First-principles data

r2SCAN on r2SCAN+rVV10 geometries run on pristine (-111) facet of m-ZrO2, C atom (bonded to 2 H, O and C; one of 4 alike) of intact adsorbed Si(OEt)4, surface coverage 0.75 nm⁻² finished: ground-state QTAIM charge of C = 0.43 e, Bader charge of C with the core hole (hole charge included) = -0.58 e, core-hole-induced increase in the adsorbate's Bader electron count (overestimates CT) = 0.15, max–min spread in initial-state C 1s chemical shifts among like atoms = 0.15 eV
r2SCAN meta-GGA run on 4H-SiC [P63mc], Cl on C's site next to Ti on Si's site, 4H polytype, charge +3, on the C site with 4 Si at 1.89 Å and the Si site with 4 C at 1.88 to 1.89 Å, atom: C with 3 Si at 1.85 to 1.89 Å and 1 Ti at 1.96 Å, 2.0 Å from the defect finished: C Bader charge q (ground state) = -2.45 e, Δq_Bader(C) relative to the pristine bulk = 0.28 e
r2SCAN meta-GGA run on one additional C atom incorporated in an amorphous Ti42Si8N50 matrix, in one cell, at the most stable site, with nearby atoms Si 1.92, Si 1.96, Ti 2.25, Ti 2.25, Ti 2.32, Ti 2.36 Å away (remark: a most stable site has a host atom moved to another place, and a lower one may have been missed; a learned potential made the glass) finished: AIM charge of C = -2.42 e, partial atomic volume Ω_C (rough estimate) = -3.8 Å³, max. displacement u_max of the host atoms (reached by N) = 3.13 Å
r2SCAN on r2SCAN+rVV10 geometries run on bare, unpassivated amorphous Al2O3, C atom (bonded to 3 H and C) of intact adsorbed acetic acid, surface coverage 0.90 nm⁻² (remark: one small patch, and a learned potential made the glass; at best metastable, as a reacted form is lower) finished: ground-state QTAIM charge of C = -0.01 e, Bader charge of C with the core hole (hole charge included) = -1.16 e, core-hole-induced increase in the adsorbate's Bader electron count (overestimates CT) = 0.10
r2SCAN on r2SCAN+rVV10 geometries run on bare Ta(110), C atom (in C2H5Zn; bonded to 3 H and C) of reacted ZnEt2 (split into C2H5Zn (on Ta) and C2H5 (on Ta)), coverage 0.81 per nm² (remark: other products may be lower; a charge-transfer final state, so the main line may lie higher) finished: Bader charge of C with the core hole (hole charge included) = -1.09 e, core-hole-induced increase in the adsorbate's Bader electron count (overestimates CT) = 0.56
r2SCAN on r2SCAN+rVV10 geometries run on fluorinated monoclinic HfO2(001), with 7.6 bridging F per nm², C atom (in C5HF6O2; bonded to O and 2 C; one of 2 alike) of reacted hexafluoroacetylacetone (enol) (split into C5HF6O2 (on Hf) and H (on O)), coverage 0.95 per nm² (remark: one of several forms of this termination; the surface is metastable, as it has a lower form; other products may be lower) finished: ground-state QTAIM charge of C = 0.82 e, max–min spread in initial-state C 1s chemical shifts among like atoms = 0.30 eV
r2SCAN on r2SCAN+rVV10 geometries run on (0001)-oriented β-Si3N4 with surface concentrations of 6.0 × 10¹⁴ NH2/cm² and 6.0 × 10¹⁴ NH/cm², C atom (in a molecule with no bond to the surface; bonded to 4 C; one of 2 alike) of intact adsorbed 2,2,6,6-tetramethyl-3,5-heptanedione (enol), surface coverage 0.67 nm⁻² finished: ground-state QTAIM charge of C = 0.09 e, Bader charge of C with the core hole (hole charge included) = -1.01 e, core-hole-induced increase in the adsorbate's Bader electron count (overestimates CT) = 0.05, max–min spread in initial-state C 1s chemical shifts among like atoms = 0.21 eV
r2SCAN on r2SCAN+rVV10 geometries run on AlN(10-10) fully covered with Al-NH2 and N-H groups (one NH2 per top Al, one H per top N), C atom (in C4H13N2Si; bonded to 3 H and N; one of 4 alike) of the adsorbed product of the step N-H* + SiH(NMe2)3 → N-SiH(NMe2)2* + HNMe2, surface coverage 1.08 nm⁻² (remark: the product may have lower forms) finished: ground-state QTAIM charge of C = 0.41 e, Bader charge of C with the core hole (hole charge included) = -0.75 e, core-hole-induced increase in the adsorbate's Bader electron count (overestimates CT) = 0.09, max–min spread in initial-state C 1s chemical shifts among like atoms = 0.17 eV
r2SCAN on r2SCAN+rVV10 geometries run on H–Ge(100)(2×1) with one Ge–H bond per dimer atom, C atom (in C9H17N2Zr; bonded to H, 2 C and Zr; one of 5 alike) of the adsorbed product of the step Ge-H* + ZrCp(NMe2)3 → Ge-Zr(C5H5)(NMe2)2* + HNMe2, surface coverage 0.78 nm⁻² (remark: the product may have lower forms) finished: ground-state QTAIM charge of C = -0.24 e, Bader charge of C with the core hole (hole charge included) = -1.30 e, core-hole-induced increase in the adsorbate's Bader electron count (overestimates CT) = 0.20, max–min spread in initial-state C 1s chemical shifts among like atoms = 0.13 eV
r2SCAN on r2SCAN+rVV10 geometries run on α-quartz SiO2(0001) with 9.7 geminal silanols per nm², C atom (in a molecule with no bond to the surface; bonded to H, O and 2 C) of intact adsorbed iPrOH, coverage 0.70 per nm² finished: ground-state QTAIM charge of C = 0.49 e, Bader charge of C with the core hole (hole charge included) = -0.60 e, core-hole-induced increase in the adsorbate's Bader electron count (overestimates CT) = 0.07
r2SCAN meta-GGA run on TaSi2 [P6222], carbon trapped by the silicon vacancy, C with 5 Si and 5 Ta neighbors finished: partial charge on carbon from Bader analysis = -1.21 e, Bader atomic volume of carbon = 12.4 Å³
r2SCAN on r2SCAN+rVV10 geometries run on hydroxylated bixbyite In2O3(111), with 3.4 bridging OH per nm², C atom (in C2H6Ga; bonded to 3 H and Ga; C-Ga 1.95 Å) of the adsorbed product of the step O-H* + GaMe3 → O-GaMe2* + CH4, coverage 0.56 per nm² (remark: the product may have lower forms) finished: ground-state QTAIM charge of C = -0.41 e, Bader charge of C with the core hole (hole charge included) = -1.22 e, core-hole-induced increase in the adsorbate's Bader electron count (overestimates CT) = 0.15
r2SCAN on r2SCAN+rVV10 geometries run on W(110) (clean surface), C atom (bonded to H and 2 C, and to 2 W of the surface; C-C 1.45 to 1.47 Å, C-surface W 2.37 to 2.52 Å) of intact adsorbed benzotriazole, surface coverage 0.88 nm⁻² finished: ground-state QTAIM charge of C = -0.30 e, Bader charge of C with the core hole (hole charge included) = -1.22 e, core-hole-induced increase in the adsorbate's Bader electron count (overestimates CT) = 0.82
r2SCAN on r2SCAN+rVV10 geometries run on clean, distorted cubic TaN(100) surface, C atom (bonded to H, 2 C and Mg, and to Ta of the surface; C-C 1.42 to 1.43 Å, C-Mg 2.38 Å, C-surface Ta 2.81 Å) of intact adsorbed MgCp2, surface coverage 0.65 nm⁻² (remark: the thin slab distorts; the surface is metastable, as it has a lower form; partly dissociated, with a bond stretched by over 18%) finished: ground-state QTAIM charge of C = -0.30 e, Bader charge of C with the core hole (hole charge included) = -1.34 e, core-hole-induced increase in the adsorbate's Bader electron count (overestimates CT) = 0.61
r2SCAN on r2SCAN+rVV10 geometries run on Co(0001) (clean surface), C atom (bonded to 3 H and C) of intact adsorbed butanal, surface coverage 1.19 nm⁻² (remark: the hole is probably overscreened in this small cell; a charge-transfer final state, so the main line may lie higher) finished: Bader charge of C with the core hole (hole charge included) = -1.11 e, core-hole-induced increase in the adsorbate's Bader electron count (overestimates CT) = 0.60
r2SCAN on r2SCAN+rVV10 geometries run on Ru(0001), with a quarter layer of O in hcp hollows (2×2), C atom (bonded to 2 H, N and C; C-N 1.46 Å, C-C 1.53 Å; one of 5 alike) of intact adsorbed Hf(NEt2)4, coverage 0.57 per nm² (remark: a charge-transfer final state, so the main line may lie higher) finished: Bader charge of C with the core hole (hole charge included) = -0.71 e, core-hole-induced increase in the adsorbate's Bader electron count (overestimates CT) = 0.55
r2SCAN on r2SCAN+rVV10 geometries run on bare (111) face of Cu2O, C atom (bonded to O and 2 C) of intact adsorbed hexafluoroacetylacetone (enol), surface coverage 0.81 nm⁻² (remark: another termination may be more stable; the surface is metastable, as it has a lower form; includes a rearrangement of the slab; at best metastable, as a reacted form is lower; less sure, as electrons probably drifted into a level that the hole pulls down) finished: Bader charge of C with the core hole (hole charge included) = -0.22 e, core-hole-induced increase in the adsorbate's Bader electron count (overestimates CT) = 0.56
r2SCAN on r2SCAN+rVV10 geometries run on Au(111) (clean surface), C atom (in C2H6N; bonded to 3 H and N; one of 2 alike) of the adsorbed product of the step SiMe3(NMe2) → SiMe3* + NMe2*, surface coverage 0.86 nm⁻² (remark: the real surface's full reconstruction is left out; the product may have lower forms) finished: ground-state QTAIM charge of C = 0.37 e, Bader charge of C with the core hole (hole charge included) = -0.75 e, core-hole-induced increase in the adsorbate's Bader electron count (overestimates CT) = 0.55
r2SCAN on r2SCAN+rVV10 geometries run on Cu(111) (clean surface), C atom (bonded to 3 H and C; one of 2 alike) of intact adsorbed SiH3(NEt2), surface coverage 1.14 nm⁻² (remark: the hole is probably overscreened in this small cell) finished: Bader charge of C with the core hole (hole charge included) = -1.13 e, core-hole-induced increase in the adsorbate's Bader electron count (overestimates CT) = 0.47
r2SCAN meta-GGA run on one additional C atom incorporated in an amorphous Ru80P20 matrix, in one cell, at the highest saddle of the easiest endless path, with nearby atoms Ru 1.87, Ru 1.91, Ru 2.09, Ru 2.16, Ru 2.26, Ru 2.36 Å away (remark: a learned potential made the glass) finished: AIM charge of C = -0.75 e, partial atomic volume Ω_C (rough estimate) = 9.2 Å³, max. displacement u_max of the host atoms (reached by Ru) = 0.64 Å
r2SCAN meta-GGA run on hexagonal BN, antisite boron on the nitrogen sublattice neighboring a carbon atom occupying a nitrogen lattice site, at the measured lattice, charge +1, atom: C with 4 B at 1.47 to 1.71 Å, part of the defect finished: C Bader charge q (ground state) = -2.27 e
r2SCAN on r2SCAN+rVV10 geometries run on amorphous InGaZnO4 with 6.9 OH per nm², C atom (in C6H16HfN2; bonded to 3 H and C; 2.7 Å above the adsorbate-free surface's top heavy atom) of the adsorbed product of the step O-H* + O-Hf(NEtMe)3* → (O)2Hf(NEtMe)2* + HNEtMe (earlier: Hf(NEtMe)4 binds at O-H and loses NEtMe as HNEtMe), coverage 0.86 per nm² (remark: one small patch, and a learned potential made the glass; the surface is metastable, as it has a lower form; the product may have lower forms) finished: ground-state QTAIM charge of C = -0.03 e, Bader charge of C with the core hole (hole charge included) = -1.10 e, core-hole-induced increase in the adsorbate's Bader electron count (overestimates CT) = 0.16
r2SCAN meta-GGA run on Mo [Im-3m], cleavage through a sheet of interstitial C in the (100) plane, 2.52 C per nm² or 1 per 4 primitive cells of the plane, neutral cell, cut between atomic planes 1.58 Å apart, with C on the relaxed surface after cleaving (remark: r2SCAN probably overstates the clean faces' magnetism) finished: partial charge on carbon from Bader analysis = -1.38 e, d_min(C-Mo) = 2.169 Å, height of carbon relative to the outermost substrate atom = 0.55 Å
r2SCAN on r2SCAN+rVV10 geometries run on bare GaN(10-10), C atom (bonded to 3 H and Al; one of 2 alike) of intact adsorbed AlMe2(OiPr), coverage 1.01 per nm² (remark: at best metastable, as a reacted form is lower) finished: ground-state QTAIM charge of C = -0.71 e, Bader charge of C with the core hole (hole charge included) = -1.36 e, core-hole-induced increase in the adsorbate's Bader electron count (overestimates CT) = 0.11
r2SCAN on r2SCAN+rVV10 geometries run on bare (110) face of In0.5Ga0.5As, C atom (bonded to H and 2 C) of intact adsorbed hexafluoroacetylacetone (enol), surface coverage 0.69 nm⁻² (remark: the alloy is an ordered stand-in) finished: ground-state QTAIM charge of C = 0.11 e, Bader charge of C with the core hole (hole charge included) = -1.23 e, core-hole-induced increase in the adsorbate's Bader electron count (overestimates CT) = 0.34
r2SCAN on r2SCAN+rVV10 geometries run on bare TiN(100), C atom (in C2H5; bonded to 2 H and C, and to Ti of the surface; one of 2 alike) of the adsorbed product of the step ZnEt* → Zn* + Et* (earlier: ZnEt2 dissociates at its bond to Et), coverage 0.86 per nm² (remark: the product may have lower forms) finished: ground-state QTAIM charge of C = -0.33 e, Bader charge of C with the core hole (hole charge included) = -1.13 e, core-hole-induced increase in the adsorbate's Bader electron count (overestimates CT) = 0.54, max–min spread in initial-state C 1s chemical shifts among like atoms = 0.13 eV
r2SCAN on r2SCAN+rVV10 geometries run on bare hexagonal La2O3(0001), C atom (bonded to 3 H and Si; one of 2 alike) of intact adsorbed SiMe2(NMe2)2, coverage 0.83 per nm² (remark: a little less sure, as it converged slowly) finished: Bader charge of C with the core hole (hole charge included) = -1.36 e, core-hole-induced increase in the adsorbate's Bader electron count (overestimates CT) = 0.16
r2SCAN on r2SCAN+rVV10 geometries run on F–Si(100)(2×1) with one Si–F bond per dimer atom, C atom (in C9H17N2Zr; bonded to H, 2 C and Zr; one of 5 alike) of reacted ZrCp(NMe2)3 (split into C9H17FN2Zr (with F from the slab, on F) and C2H6N (on Si)), surface coverage 0.85 nm⁻² (remark: other products may be lower) finished: ground-state QTAIM charge of C = -0.31 e, Bader charge of C with the core hole (hole charge included) = -1.30 e, core-hole-induced increase in the adsorbate's Bader electron count (overestimates CT) = 0.11, max–min spread in initial-state C 1s chemical shifts among like atoms = 0.08 eV
r2SCAN on r2SCAN+rVV10 geometries run on Ni(111) (clean surface), C atom (in C2H5; bonded to 3 H and C) of the adsorbed product of the step ZnEt2 → ZnEt* + Et*, surface coverage 1.20 nm⁻² (remark: the product may have lower forms) finished: ground-state QTAIM charge of C = -0.03 e, Bader charge of C with the core hole (hole charge included) = -1.08 e, core-hole-induced increase in the adsorbate's Bader electron count (overestimates CT) = 0.56
r2SCAN on r2SCAN+rVV10 geometries run on pristine β-Ga2O3(010), C atom (bonded to 3 F and C; C-F 1.32 to 1.41 Å, C-C 1.50 Å) of intact adsorbed hexafluoroacetylacetone (enol), surface coverage 0.73 nm⁻² (remark: the surface is metastable, as it has a lower form; at best metastable, as a reacted form is lower; a bond of the surface opens; less sure, as electrons probably drifted into a level that the hole pulls down) finished: Bader charge of C with the core hole (hole charge included) = 0.82 e, core-hole-induced increase in the adsorbate's Bader electron count (overestimates CT) = 0.19
r2SCAN on r2SCAN+rVV10 geometries run on clean C54-TiSi2(001) slab, C atom (bonded to H and 2 C, and to Si of the surface) of intact adsorbed RuCp2, surface coverage 0.64 nm⁻² (remark: the thin slab distorts; the surface is metastable, as it has a lower form; partly dissociated, with a bond stretched by over 18%; a bond of the surface opens) finished: ground-state QTAIM charge of C = -0.56 e, Bader charge of C with the core hole (hole charge included) = -1.29 e, core-hole-induced increase in the adsorbate's Bader electron count (overestimates CT) = 0.66
r2SCAN on r2SCAN+rVV10 geometries run on Pt(111) (clean surface), C atom (in C9H15Pt; bonded to 3 H and Pt; 5.7 Å above the adsorbate-free surface's top heavy atom) of the adsorbed product of the step Pt(MeCp)Me3 → C9H15Pt* + H* (Pt(MeCp)Me3 dissociates at a C-H bond of the ring's methyl), surface coverage 0.94 nm⁻² (remark: the program warned about the relaxation's electronic state; the product may have lower forms) finished: ground-state QTAIM charge of C = -0.12 e